Calculated properties

r²SCAN predicts that ZnV4C2S (P-6m2, hexagonal) has a density of states within about 0.2 eV of the Fermi level of 0.668 states/eV per atom. r²SCAN gives Al4Co2Ir (0001) (R-3m, rhombohedral) (12.9 Å thick film) a density of states within about 0.2 eV of the Fermi level of 0.589 states/eV per atom. r²SCAN gives Ni2PtRh (I-4m2, tetragonal) a density of states within about 0.2 eV of the Fermi level of 0.926 states/eV per atom, a mean Fermi velocity of 3.036 10⁵ m/s, a spin polarisation near the Fermi level of -59.29 % and a largest spin moment on one atom of 0.936 μB. GGA-PBEsol predicts that the (11-20) surface of Y2Ni2Te (P-6m2) (4.0 Å film) has a density of states within about 0.2 eV of the Fermi level of 0.714 states/eV per atom. WC gives the (100) surface of V5GaAl2 (I4/mmm) (9.1 Å film) a density of states within about 0.2 eV of the Fermi level of 0.913 states/eV per atom. HSE predicts that Rh4Ir5 (001) (I4/mmm, tetragonal) (3.8 Å thick film) has a density of states within about 0.2 eV of the Fermi level of 1.215 states/eV per atom. GGA-PBEsol gives the (10-10) surface of CaPt2In (P63/mmc) (11.8 Å film) a density of states within about 0.2 eV of the Fermi level of 0.397 states/eV per atom. GGA-PBEsol predicts that a (100)-oriented slab of Au3SbBi2 (~14 Å thick ({11-20} of the parent hexagonal lattice)) has a density of states within about 0.2 eV of the Fermi level of 0.435 states/eV per atom. HSE03 predicts that Pt5Fe (10-10) (P-62m, hexagonal) (4.1 Å thick film) has a density of states within about 0.2 eV of the Fermi level of 0.560 states/eV per atom and a largest spin moment on one atom of 3.710 μB. HSE predicts that SnAuMg2 (P4/mmm, tetragonal) (remark: doubtful) has a density of states within about 0.2 eV of the Fermi level of 0.303 states/eV per atom. r2SCAN+SOC predicts that IrCa2Sr (001) (Cmcm, orthorhombic) (18.4 Å thick film) has a density of states within about 0.2 eV of the Fermi level of 0.494 states/eV per atom. LDA gives the (101) surface of MnFe2Ni3 (P4/mmm) (4.8 Å film) a density of states within about 0.2 eV of the Fermi level of 1.097 states/eV per atom, a spin polarisation near the Fermi level of -41.97 % and a largest spin moment on one atom of 3.302 μB. GGA-PBEsol gives the (110) surface of BaSrAl2 (Cmcm) (8.8 Å film) a density of states within about 0.2 eV of the Fermi level of 1.143 states/eV per atom. HSEsol gives GaMn3Hf2 (10-10) (P63/mmc, hexagonal) (4.2 Å thick film) a density of states within about 0.2 eV of the Fermi level of 0.650 states/eV per atom, a spin polarisation near the Fermi level of 9.00 % and a largest spin moment on one atom of 4.312 μB. GGA-PBEsol predicts that the (100) surface of PtZn3 (I4/mmm) (7.6 Å film) has a density of states within about 0.2 eV of the Fermi level of 0.342 states/eV per atom. HSE predicts that the (001) surface of Al4Si (I4/m) (14.1 Å film) has a density of states within about 0.2 eV of the Fermi level of 0.337 states/eV per atom.